We ran DFT-r2SCAN on Sr3Al3Si2VO14 in P321 and found that its mass density is 3.939 g/cm^3, its avg. NN distance rNN is 1.800 Å, its cell length a is 8.160 Å, its lattice constant c is 4.934 Å and its V-site bond length averaged over the 6 nearest neighbours is 1.881 Å.
When K₂CaI₄ in C2/m, monoclinic (lattice parameters set to CaTl₂I₄ values) is calculated with DFT-r2SCAN (remark: doubtful), the electron band mass is 0.76 mₑ.
We ran DFT-HSE06 on GaBN2 in P-4m2 (+2% uniaxial strain along [110]) and found that its theoretical minimum direct band gap is 4.750 eV, its E_strained − E_unstrained is 3.543 meV per atom and its uniaxial stress (tension positive) is 6.858 GPa.
We ran MACE-MPA-0 (machine-learned potential) on Li2InBiBr6 in R-3 and found that its mean atomic volume is 34 Å3/atom.